[r²SCAN] InGaZnO4 (amorphous, low density, 5.53 g/cm³), In atom (bonded to 5 O; 3.76 Å from the defect) at an O vacancy holding one H (charge -1; as H on metal; the missing O was bonded to 2 In and 1 Ga; nearest metals In at 1.4 Å, In at 2.1 Å, Ga at 2.7 Å, Ga at 3.2 Å and Zn at 3.2 Å) (remark: not checked against measurements; a learned potential made the glass; it may ionize in a larger cell; metals trap two of the electrons, and in HSE06 such forms are almost never as stable as charge +1; without the cell's charged background, about 0.2 eV higher per unit of positive charge; with the core hole its sign may differ): initial-state chemical shift of the In 1s binding energy from its mean in the defect-free film = -0.04 eV, initial-state ΔBE(In 1s) vs. the same atom without the defect = -0.02 eV
[r²SCAN] In-Ga-O in the amorphous phase (In:Ga at. ratio 2:1), In atom (bonded to 5 O; 3.28 Å from the defect) at an O vacancy (charge +2; the missing O was bonded to 1 In and 2 Ga; nearest metals Ga at 2.1 Å, In at 2.4 Å, Ga at 2.6 Å, In at 3.3 Å and In at 3.3 Å) (remark: not checked against measurements; a learned potential made the glass; without the cell's charged background, about 0.2 eV higher per unit of positive charge; with the core hole its sign may differ): initial-state chemical shift of the In 1s binding energy from its mean in the defect-free film = -0.22 eV, initial-state ΔBE(In 1s) vs. the same atom without the defect = 0.06 eV
[r²SCAN] amorphous mixed oxide of indium, gallium and zinc in the atomic proportions 3:1:1, In atom (bonded to 5 O; 3.15 Å from the defect) at an O vacancy (charge +2; the missing O was bonded to 3 In; nearest metals In at 2.6 Å, In at 2.6 Å, In at 2.7 Å, In at 3.1 Å and In at 3.5 Å) (remark: not checked against measurements; a learned potential made the glass; without the cell's charged background, about 0.2 eV higher per unit of positive charge; with the core hole its sign may differ): initial-state chemical shift of the In 1s binding energy from its mean in the defect-free film = 0.22 eV, initial-state ΔBE(In 1s) vs. the same atom without the defect = 0.04 eV
[r²SCAN] amorphous In-Ga-Zn oxide (In:Ga:Zn = 4:2:3), In atom (bonded to 5 O and 1 H; to 6 O without the defect; 1.92 Å from the defect) at an O vacancy holding one H (charge +1; as H on metal; the missing O was bonded to 2 In and 1 Ga; nearest metals Ga at 1.6 Å, In at 2.1 Å, In at 2.9 Å, In at 3.1 Å and Ga at 3.2 Å) (remark: not checked against measurements; a learned potential made the glass; without the cell's charged background, about 0.2 eV higher per unit of positive charge; with the core hole its sign may differ): initial-state chemical shift of the In 1s binding energy from its mean in the defect-free film = 0.49 eV, initial-state ΔBE(In 1s) vs. the same atom without the defect = 0.43 eV
[r²SCAN] amorphous mixed oxide of indium, gallium and zinc in the atomic proportions 2:1:1, In atom (bonded to 4 O; 3.52 Å from the defect) at an O vacancy (charge 0; the missing O was bonded to 3 In and 1 Zn; nearest metals Zn at 1.7 Å, In at 2.1 Å, In at 2.1 Å, In at 2.6 Å and In at 3.5 Å) (remark: not checked against measurements; a learned potential made the glass; with the core hole its sign may differ): initial-state chemical shift of the In 1s binding energy from its mean in the defect-free film = 0.07 eV, initial-state ΔBE(In 1s) vs. the same atom without the defect = 0.16 eV
[r²SCAN] amorphous mixed oxide of indium, gallium and zinc in the atomic proportions 5:1:3, In atom (bonded to 5 O and 1 H; to 6 O without the defect; 2.05 Å from the defect) at an O vacancy holding one H (charge +1; as H on metal; the missing O was bonded to 3 In and 1 Zn; nearest metals In at 2.0 Å, In at 2.4 Å, In at 2.5 Å, Zn at 2.9 Å and In at 3.4 Å) (remark: not checked against measurements; a learned potential made the glass; the structure isn't a minimum in HSE06; without the cell's charged background, about 0.2 eV higher per unit of positive charge; with the core hole its sign may differ): initial-state chemical shift of the In 1s binding energy from its mean in the defect-free film = 0.30 eV, initial-state ΔBE(In 1s) vs. the same atom without the defect = 0.04 eV
[r²SCAN] In-Zn-O in the amorphous phase (In:Zn at. ratio 1:1), In atom (bonded to 5 O and 1 H; to 6 O without the defect; 2.00 Å from the defect) at an O vacancy holding one H (charge -1; as H on metal; the missing O was bonded to 3 In and 1 Zn; nearest metals In at 1.7 Å, In at 2.3 Å, In at 2.5 Å, In at 2.5 Å and Zn at 3.5 Å) (remark: not checked against measurements; a learned potential made the glass; it may ionize in a larger cell; metals trap two of the electrons, and in HSE06 such forms are almost never as stable as charge +1; without the cell's charged background, about 0.2 eV higher per unit of positive charge; with the core hole its sign may differ): initial-state chemical shift of the In 1s binding energy from its mean in the defect-free film = 0.25 eV, initial-state ΔBE(In 1s) vs. the same atom without the defect = 0.21 eV
[r²SCAN] In2O3 in the amorphous phase, In atom (bonded to 6 O; 3.82 Å from the defect) at an O vacancy holding one H (charge +1; as H on metal; the missing O was bonded to 3 In; nearest metals In at 2.1 Å, In at 2.3 Å, In at 3.1 Å, In at 3.7 Å and In at 3.9 Å) (remark: not checked against measurements; a learned potential made the glass; includes a lasting rearrangement of the glass; without the cell's charged background, about 0.2 eV higher per unit of positive charge; with the core hole its sign may differ): initial-state chemical shift of the In 1s binding energy from its mean in the defect-free film = 0.12 eV, initial-state ΔBE(In 1s) vs. the same atom without the defect = 0.02 eV
[r²SCAN] amorphous mixed oxide of indium, gallium and zinc in the atomic proportions 4:1:1, In atom (bonded to 5 O; 2.61 Å from the defect) at an O vacancy holding two H (charge +2; as one H on metal and a hydroxyl; the missing O was bonded to 3 In and 1 Ga; nearest metals In at 2.2 Å, In at 2.2 Å, In at 2.3 Å, Ga at 2.4 Å and In at 3.1 Å) (remark: not checked against measurements; a learned potential made the glass; without the cell's charged background, about 0.2 eV higher per unit of positive charge; with the core hole its sign may differ): initial-state chemical shift of the In 1s binding energy from its mean in the defect-free film = 0.08 eV, initial-state ΔBE(In 1s) vs. the same atom without the defect = 0.29 eV
[r²SCAN] amorphous mixed oxide of indium, gallium and zinc in the atomic proportions 5:1:6, In atom (bonded to 6 O; 2.65 Å from the defect) at interstitial H (charge -1; as H on metal; nearest metals Zn at 1.7 Å, Zn at 1.8 Å, In at 2.6 Å, In at 2.9 Å and Ga at 3.0 Å) (remark: not checked against measurements; a learned potential made the glass; usually not the lowest form at this charge; without the cell's charged background, about 0.2 eV higher per unit of positive charge; with the core hole its sign may differ): initial-state chemical shift of the In 1s binding energy from its mean in the defect-free film = 0.05 eV, initial-state ΔBE(In 1s) vs. the same atom without the defect = 0.18 eV
[r²SCAN] amorphous mixed oxide of indium, gallium and zinc in the atomic proportions 3:1:2, In atom (bonded to 6 O; 3.73 Å from the defect) at interstitial H (charge -1; as H on metal; nearest metals Zn at 1.6 Å, Zn at 1.7 Å, Ga at 3.1 Å, In at 3.3 Å and In at 3.3 Å) (remark: not checked against measurements; a learned potential made the glass; usually not the lowest form at this charge; without the cell's charged background, about 0.2 eV higher per unit of positive charge; with the core hole its sign may differ): initial-state chemical shift of the In 1s binding energy from its mean in the defect-free film = -0.50 eV, initial-state ΔBE(In 1s) vs. the same atom without the defect = 0.06 eV
[r²SCAN] In-Ga-O in the amorphous phase (In:Ga at. ratio 1:1), In atom (bonded to 7 O; 3.96 Å from the defect) at an O vacancy (charge 0; the missing O was bonded to 1 In and 2 Ga; nearest metals Ga at 1.4 Å, Ga at 1.6 Å, In at 2.6 Å, In at 3.8 Å and In at 3.9 Å) (remark: not checked against measurements; a learned potential made the glass; with the core hole its sign may differ): initial-state chemical shift of the In 1s binding energy from its mean in the defect-free film = 0.03 eV, initial-state ΔBE(In 1s) vs. the same atom without the defect = -0.19 eV
[r²SCAN] In-Zn-O in the amorphous phase (In:Zn at. ratio 2:1), In atom (bonded to 5 O; 3.89 Å from the defect) at an O vacancy holding one H (charge +1; as H on metal; the missing O was bonded to 3 In and 1 Zn; nearest metals Zn at 1.8 Å, In at 2.1 Å, In at 2.3 Å, In at 2.6 Å and In at 3.4 Å) (remark: not checked against measurements; a learned potential made the glass; without the cell's charged background, about 0.2 eV higher per unit of positive charge; with the core hole its sign may differ): initial-state chemical shift of the In 1s binding energy from its mean in the defect-free film = -0.13 eV, initial-state ΔBE(In 1s) vs. the same atom without the defect = -0.16 eV